an isolated pair of neutral Si and Fe atoms, lowest electronic state found, the interaction energy over the bare nuclei's repulsion by scalar-relativistic r2SCAN (remark: not checked against measurements) => screening function χ at an internuclear separation of 1.1 Å 0.00705, screening function χ at an internuclear separation of 1.2 Å 0.00473, screening function χ at an internuclear separation of 1.3 Å 0.00305, screening function χ at an internuclear separation of 1.4 Å 0.00185, screening function χ at an internuclear separation of 1.5 Å 0.000965, screening function χ at an internuclear separation of 1.6 Å 0.000317
anion fragmentation (FeO(OH)2⁻ → FeO(OH) + OH⁻, gas phase) by ωB97M-V//ωB97X-D3(BJ) (remark: not checked against measurements; the double hybrid and the other functionals disagree; a ground state's spin is unsure) => ΔE of dissociation at 0 K 3.94 eV
beryllium-doped ZnO, rocksalt phase, doping level 8.33% of cation sites, unstressed, disorder represented by a single Zn44Be4O48 quasirandom cell by r2SCAN (remark: the same calculation in r2SCAN+rVV10 missed its lab check) => energy referenced to the wurtzite polymorph 263.6 meV per formula unit
adsorption structure of SiH2I2 on bare, non-hydroxylated m-ZrO2(-111), molecularly adsorbed at 0.75 per nm² by r2SCAN+rVV10 (remark: partly dissociated, with a bond stretched by over 18%; at best metastable, as a reacted form is lower in r2SCAN+rVV10) => surface preparation energy (distortion to the adsorption geometry) 1.75 eV, adsorbate preparation energy 2.79 eV, interaction energy of the strained adsorbate and surface in the distortion/interaction analysis -6.49 eV, E_ads,nl (nonlocal dispersion part of the adsorption energy) -0.57 eV, change in zero-point energy upon adsorption 0.05 eV, highest harmonic wavenumber of the adsorbate 2310 cm^-1
zinc blende SiGe (space group No. 216), interstitial B, an ordered alloy, charge 0, spin 1/2, about Cs symmetry, nucleus: Si with 4 Ge at 2.37 to 2.40 Å, 5.5 Å from the atom with the most spin, mean of 2 alike by r2SCAN on HSE06 geometries (remark: this charge is never the stable one; the isotropic part lacks core polarization) => A_iso(²⁹Si) -22.3 MHz, ²⁹Si anisotropic hyperfine parameter b (with A∥ = a + 2b) -1.46 MHz
the gas-phase addition WOCl4 + N2H4 → W(NH2NH)(OH)Cl4 by PW6B95-D3(BJ)//ωB97X-D3(BJ) (remark: not checked against measurements) => heat of reaction ΔH at 298 K -37.2 kJ/mol
H_O in low-density a-InGaZnO4 (4.75 g/cm³), averaged across sites by r2SCAN + transition-state theory (remark: a learned potential made the glass; not checked against measurements) => log10 hopping rate [s⁻¹], easiest (lowest-Ea) H hop among metals, charge +1, 100 °C -6.6, log10 hopping rate [s⁻¹], easiest (lowest-Ea) H hop among metals, charge +1, 250 °C -0.7, log10 hopping rate [s⁻¹], easiest (lowest-Ea) H hop among metals, charge +1, 400 °C 2.6
wz-GaN:Li,Hf with 8.33% Li and 16.7% Hf as percentages of all cation sites, zero stress, single Ga36Hf8Li4N48 SQS, monodomain state by HSE06 (remark: not checked against measurements) => stress-form piezoelectric constant (e33) 1.54 C/m², stress-form piezoelectric constant (e31) -0.40 C/m², stress-form piezoelectric constant (e15) -0.26 C/m², clamped-film piezoelectric coefficient e31,f -1.02 C/m²
Mg(SH)(g) + e⁻ → Mg(g) + SH⁻(g) by CCSD(T)//ωB97X-D3(BJ) (remark: not checked against measurements) => thermodynamic threshold (T = 0 K) -0.28 eV
Ti3AlC(001)/monoclinic HfO2(001)/Ti3AlC(001), Al atom (bonded to 8 Ti at 2.79 to 3.01 Å and 1 Hf at 3.12 Å; in the electrode's outer plane) in a stack by r2SCAN (remark: one small model of the interface; the stack's own moments are left out) => Bader charge on Al in the ground state -1.07 e
elementary step *Al(acac)(CH3)2 → *Al(CH3)2 + *acac on Al3Sc(111) (Al/Sc-terminated), acac: acetylacetonate by optB88-vdW//rev-vdW-DF2 (remark: this method puts whole depositions too far uphill) => surface reaction energy ΔE, each adsorbate in its own cell 0.12 eV
amorphous SiO2 surface with an OH density of 4.1 nm⁻², reaction O-H* + RuO4 → O-RuO3(OH)* at a full inhibitor layer of acetic acid (bound by AcOH + OH* → C2H3O2* + H2O; 3.4 per nm²), less one molecule per cell,, slab cell with a surface area of 1.45 nm² by HSE06-D3(BJ)//r2SCAN+rVV10 (remark: not checked against measurements; one patch of a glass that a learned potential made; the slab has a lower form) => ΔETS (vs. separated reactants) 0.93 eV, surface reaction barrier starting from the adsorbed state 1.47 eV, ΔETS, inhibited minus uninhibited surface, each at its best site 0.12 eV
defect complex of an oxygen vacancy and an added fluorine atom near the a-HfO2/a-InGa3Zn2O8 heterointerface, 6.3 Å into the a-InGa3Zn2O8 from interface 1 by HSE06 (remark: one site in one model; includes a wider rearrangement of the stack; not checked against measurements) => Eb (positive if bound) vs. interstitial F 5.4 Å into amorphous InGa3Zn2O8, EF at the conduction band minimum of amorphous InGa3Zn2O8 1.65 eV
uncovered (0001) face of ruthenium, B atom (in BH2; bonded to 2 H, and to 3 Ru of the surface) of the adsorbed product of the step BH3 → BH2* + H*, adsorbate coverage of 0.99 per nm² by PBEsol ΔSCF on r2SCAN+rVV10 geometries (remark: not checked against measurements; the product may have lower forms) => XPS chemical shift of B 1s vs. B bonded to 3 H in BH3(g) (adsorbate-free surface work function added) -4.26 eV
Cu2O(100) with 5.6×10¹⁴ cm⁻² bridging OH (copper native oxide model), HfCl4 adsorbed on a full inhibitor layer of acetic acid (bound by AcOH + OH* → C2H3O2* + H2O; 5.6 per nm²), less one molecule per cell,, lateral cell area 1.43 nm², under 10 Pa of gas by transition-state theory on r2SCAN+rVV10 (remark: not checked against measurements; with estimated vibrations) => log10 of the fractional coverage of physisorbed or chemisorbed intact molecules in equilibrium with the gas at 250 °C, not counting reactions 0.0
polar orthorhombic (Pca21) Hf0.5Zr0.5O2 with Gd on 6.25% of the cation sites and compensating vacancies on 1.56% of the O sites, (111) film at +2% biaxial strain, one quasi-random Hf15Zr15Gd2O63 cell by LDA (remark: not checked against measurements) => lattice parameter a 5.249 angstrom, b-axis length 5.059 angstrom, unit-cell parameter c 5.079 angstrom
freestanding AlN thin film with (0001) orientation and 3 cation layers derived from the wurtzite structure (P63mc), bare, faces named by its polarization as cut by HSE06 on r2SCAN+rVV10 geometries (remark: not checked against measurements; the film left that phase as it relaxed, and what it became depends on the search) => slab energy in excess of the bulk crystal divided by the total area of both surfaces 1.774 J m-2, energy referenced to the bulk hexagonal wurtzite (P63mc) crystal 614.9 meV per cation, vacuum level of the positively polarized surface relative to the negatively polarized surface 0.00 eV
a Si dangling bond (backed by two Si and one Ge) near the interface of nitrided SiO2 on Si0.75Ge0.25(110) strained to Si, 1.0 Å into the Si0.75Ge0.25 from interface 2 by HSE06 (remark: one site in one model; one charge is only metastable; this method failed its lab check on Si and SiC) => E(+1/0) − EV, with EV of Si0.75Ge0.25 -0.13 eV, trap level (+1/0) below EC of Si0.75Ge0.25 1.02 eV, (+1/0) charge transition level above the VBM of amorphous SiO2 3.77 eV, depth of the (+1/0) defect level below the conduction band edge of amorphous SiO2 3.70 eV
ferroelectric orthorhombic hafnium oxide, Ta-for-Hf substitution, net spin moment: 1 μB for charge -4, 0 μB for charge -5 by r2SCAN (remark: an unsure charge correction; the host itself traps this carrier about as well; this method missed its lab check) => (-4/-5) charge transition level above the VBM 4.90 eV, (-4/-5) charge transition level below the CBM 0.04 eV
an isolated pair of neutral Cr and Co atoms, lowest electronic state found, classical scattering by the repulsive part of the potential, by centre-of-mass energy by scalar-relativistic ωB97M-V (remark: not checked against measurements) => momentum-transport cross section for collisions at 100 eV 2.90 Å², momentum-transport cross section for collisions at 300 eV 1.83 Å², momentum-transport cross section for collisions at 1000 eV 1.01 Å², momentum-transport cross section for collisions at 3000 eV 0.531 Å²
RuOI⁻ + I dissociation channel of electron attachment to an isolated RuOI2 molecule by PBE0-D3(BJ)//ωB97X-D3(BJ) (remark: not checked against measurements; a ground state's spin is unsure) => thermodynamic threshold (T = 0 K) -0.13 eV
4H-silicon carbide, F-for-C substitution, quasi-cubic (k) C site, total magnetic moment 0 μB for q = +3 and 1 μB for q = +2, metastable configuration for q = +3 by HSE06 (remark: one charge is never the lowest (negative U); such barriers missed their lab check, and real ones can be far lower) => classical barrier to hole trapping by the defect in charge state +2, from configuration-coordinate curves 0.15 eV, nonradiative hole capture barrier in the Marcus approximation, charge state +2 before capture 0.23 eV
Cu2P7 (space group No. 12) by rev-vdW-DF2 (remark: not checked against measurements) => ΔGf(200 °C) in the harmonic approximation, relative to solid Cu and black P -0.106 eV atom⁻¹, ΔGf(300 °C) in the harmonic approximation, relative to solid Cu and black P -0.104 eV atom⁻¹, ΔGf(400 °C) in the harmonic approximation, relative to solid Cu and black P -0.103 eV atom⁻¹
α-silicon nitride (space group No. 159), Sb-for-Si substitution, Wyckoff position 6c, 4-fold coordinated by N, mean distance 1.74 Å, elemental reservoirs by rev-vdW-DF2 with HSE06 band edges (remark: not checked against measurements) => formation energy with the Fermi level at midgap 6.22 eV, favoured charge state with the Fermi energy at the middle of the band gap -1 e